Calculated properties

r2SCANh predicts that NbScSr2O6 (space group Fm-3m) has a magnetic moment of 0.00 μB per atom. r2SCAN predicts that NiCo2 (space group Immm) has a density of 9.19 g/cm³, a cohesive energy of 4.68 eV/atom and a states at Fermi level of 1.058 per eV per atom. PBE gives Ge(TeO3)2 (space group P21/c) a formation energy of -1.20 eV per atom. r2SCAN predicts that In3Gd (space group Pm-3m) has a volume of 24.8 Å³ per atom. BEEF-vdW against the same mixture gives Ti2ScNaO6 (space group Pmc2_1) (compare: mixture) an energy in BEEF-vdW above the mixture of its competing phases of 20 meV per atom. r2SCAN predicts that Fe2CoRh (space group Fm-3m) has a formation energy of -0.19 eV per atom. HSE06 under pressure (with r2SCAN+rVV10's cells and pressures) gives Sr3P2S8 (space group P-3m1) a least direct HSE06 gap's slope with the logarithm of the volume of 2.90 eV. BEEF-vdW against the same mixture gives Ba2LiNaF6 (space group P2_1/c) (compare: mixture) (remark: relaxed again to a b axis 9% longer than its try's) an energy in BEEF-vdW above the mixture of its competing phases of 33 meV per atom. r2SCAN gives CaTh2NbSn5 (space group Cmcm) a volume of 26.8 Å³ per atom. r2SCAN gives Pd2Rh2V (space group Cmmm) a magnetic moment of 0.00 μB per atom. PBE0 gives tetragonal Ruddlesden-Popper Sr3Hf2O7 (space group I4/mmm) a calculated least direct gap of 6.23 eV, a density of 6.89 g/cm³ and an energy above competing phases of 28 meV/atom. HSE06 predicts that NaBaP (space group P-62m) has a calculated least direct gap of 1.55 eV, a density of 3.74 g/cm³ and an energy above competing phases of -82 meV/atom. r2SCAN gives LiCaRhCl6 (space group P-31c) a magnetic moment of 0.00 μB per atom. r2SCAN+rVV10 predicts that GeTeSe (space group Pmm2) has a density of 5.41 g/cm³, an energy above competing phases of 71 meV/atom, a cohesive energy of 3.19 eV/atom and a states at Fermi level of 0.28 per eV per atom. Measurements on GeTeSe (β) find a density of 5.2 g/cm³ (after shock compression). r2SCAN predicts that SnInCo2Fe2Ti2 (space group R-3m) has a density of 8.18 g/cm³, an energy above competing phases of 95 meV/atom, a cohesive energy of 4.42 eV/atom and a states at Fermi level of 0.53 per eV per atom. r2SCAN predicts that alpha-chromium(IV) fluoride has a splitting of the conduction edge between the spins of 0.00 eV.